formula	symmetry	case	theory	result
cadmium tin sulfide CdSnS	P3m1, no. 156	-	HSE	density of states within about 0.2 eV of the Fermi level 0.269 states/eV per atom; mean Fermi velocity 8.204 10⁵ m/s
intermetallic Mg₄Pd₃In	P4/mmm, no. 123	-2.4% uniaxial strain parallel to [001]	GGA-PBEsol	density of states within about 0.2 eV of the Fermi level 0.338 states/eV per atom; energy relative to the unstrained cell 0.856 meV/atom; uniaxial stress, positive in tension -0.814 GPa
manganese germanide Mn₂Ge	P6₃/mmc, no. 194	-	GGA-PBEsol	density of states within about 0.2 eV of the Fermi level 0.942 states/eV per atom; spin polarisation near the Fermi level -20.02 %; largest spin moment on one atom 2.163 μB
intermetallic Sr₄AuHg₃	Pmm2, no. 25	-	vdW-DF2	density of states within about 0.2 eV of the Fermi level 0.547 states/eV per atom
B27-TiB	-	+1.2% biaxial strain parallel to (010)	r²SCAN	density of states within about 0.2 eV of the Fermi level 0.470 states/eV per atom; energy relative to the unstrained cell 4.961 meV/atom; mean in-plane stress, positive in tension 6.054 GPa
PS2	P-3m1	on the lattice of AsS2	LDA (VWN)	density of states within about 0.2 eV of the Fermi level 0.457 states/eV per atom; mean Fermi velocity 5.461 10⁵ m/s
intermetallic CoCu₂	P-3m1, no. 164	-	PBEsol+SOC	density of states within about 0.2 eV of the Fermi level 0.781 states/eV per atom; largest spin moment on one atom 1.490 μB; largest orbital moment on one atom, in size 0.065 μB
Co₂AgSbTe₄	I-42m, no. 121	-	GGA-PBEsol	density of states within about 0.2 eV of the Fermi level 0.792 states/eV per atom; shear modulus (Hill average) 5.19 GPa; Young's modulus (Hill average) 15.15 GPa; elastic constant C11 72.25 GPa; elastic constant C12 53.97 GPa; elastic constant C13 57.21 GPa